Calculated properties

According to AM05, trigonal HfZrTiN₃ in P3m1, no. 156 (remark: doubtful: it includes the strain energy of another functional's geometry) has an E_f of -2.05 eV atom⁻¹.

At the r2SCAN level, NaCa2Ta3O10 in P4/mmm shows an E_f of -3.07 eV atom⁻¹.

According to PW91, rhombohedral yttrium orthoaluminate (YAlO₃) in R-3c, no. 167 (remark: doubtful: it includes the strain energy of another functional's geometry) has an E_f of -3.34 eV atom⁻¹. Experimentally, YAlO3 (perovskite, Pnma) has a formation enthalpy of -1813.4 kJ/mol (298 K).

At the PBE+U level, rhombohedral Ba₃RhCrO₆ in R-3c, no. 167 shows an E_f of -2.50 eV atom⁻¹.

According to r2SCAN, Mg2YCSb in P4/mmm has an E_f of -0.56 eV atom⁻¹.

At the SevenNet-l3i5 (machine-learned potential) level, hexagonal Zr₂Al₃C₄ in P6₃/mmc, no. 194 shows an E_f of -0.52 eV atom⁻¹.

At the r2SCAN level, hexagonal ZrWO₂ in P-6, no. 174 (remark: doubtful: it includes the strain energy of another functional's geometry) shows an E_f of -1.60 eV atom⁻¹.

At the PET-OMAD-S (machine-learned potential) level, rhombohedral In₂Al₂NSb₃ in R3m, no. 160 shows an E_f of 0.09 eV atom⁻¹.

According to PBEsol, Ni2GeSi in P21 has an E_f of -0.35 eV atom⁻¹.

At the PBEsol level, hexagonal Ta₂CrCN₂ in P-6m2, no. 187 shows an E_f of -0.70 eV atom⁻¹.

At the r2SCAN level, Zr3Si3N8 in P-6 (remark: doubtful: it includes the strain energy of another functional's geometry) shows an E_f of -1.27 eV atom⁻¹.

According to LDA, rhombohedral InBAsSb in R3m, no. 160 has an E_f of 0.15 eV atom⁻¹.

According to LDA, monoclinic ordered Hf₀.₅Ti₀.₅Si₀.₅Ge₀.₅ in Pm, no. 6 has an E_f of -0.77 eV atom⁻¹.

At the MACE-MPA-0 (machine-learned potential) level, hexagonal Eu₂AgCuAs₂ in P-6m2, no. 187 shows an E_f of -0.79 eV atom⁻¹.

At the PBEsol level, monoclinic ordered In₀.₈Ga₀.₂As₀.₂Sb₀.₈ in Cm, no. 8 shows an E_f of -0.10 eV atom⁻¹.

According to PBEsol, a sheet of WMoSe4 has an E_f of -0.64 eV atom⁻¹.

According to PBEsol, trigonal ScGaAlN₃ in P3m1, no. 156 has an E_f of -1.17 eV atom⁻¹.

According to LDA, IrNiSi2 in Pmn21 has an E_f of -0.70 eV atom⁻¹.

At the r2SCAN level, Cu2CdSnO4 in I4mm shows an E_f of -0.86 eV atom⁻¹.

At the PBE level, hexagonal Fe₅Si₃ in P6₃/mcm, no. 193 shows an E_f of -0.38 eV atom⁻¹. Experimentally, it has a formation enthalpy of -245 kJ/mol (298 K).

According to LDA, monoclinic TlGeI₃ in P2₁/m, no. 11 (remark: doubtful: it includes the strain energy of another functional's geometry) has an E_f of -0.63 eV atom⁻¹.

According to PBE+D3(BJ), rhombohedral ordered Hg₀.₅Cd₀.₅Se₀.₅Te₀.₅ in R3m, no. 160 has an E_f of -0.27 eV atom⁻¹.

At the PBEsol+D3 level, trigonal Cd₃SeTe₂ in P3m1, no. 156 (remark: doubtful: it includes the strain energy of another functional's geometry) shows an E_f of -0.38 eV atom⁻¹.

According to PBE, hexagonal ZrCrN₂ in P-6m2, no. 187 has an E_f of -0.81 eV atom⁻¹.

At the MS2 level, rock-salt cupric oxide (remark: doubtful: it includes the strain energy of another functional's geometry) shows an E_f of -0.35 eV atom⁻¹. Measurements on CuO (tenorite, C2/c) find a formation enthalpy of -157.3 kJ/mol (298 K).

At the r2SCAN level, orthorhombic Ga₄N₃As in Pmm2, no. 25 (remark: doubtful: it includes the strain energy of another functional's geometry) shows an E_f of -0.34 eV atom⁻¹.

At the rev-vdW-DF2 level, monoclinic NiAsSe₃ in C2/m, no. 12 shows an E_f of -0.12 eV atom⁻¹.

According to PBEsol, monoclinic Ti₂HfMoC₄ in P2/m, no. 10 (remark: doubtful: it includes the strain energy of another functional's geometry) has an E_f of -0.70 eV atom⁻¹.

According to PBE, trigonal Ir₃Ag₂Cu in P3m1, no. 156 has an E_f of 0.20 eV atom⁻¹.

According to PBE+U, monoclinic Li₅V₂O₆ in Cc, no. 9 has an E_f of -2.33 eV atom⁻¹.

According to PBE, orthorhombic BaZrSn₂O₇ in Imma, no. 74 has an E_f of -2.16 eV atom⁻¹.

At the PBE level, monoclinic ordered Si₀.₅Ge₂.₅N₄ in Pm, no. 6 shows an E_f of -0.20 eV atom⁻¹.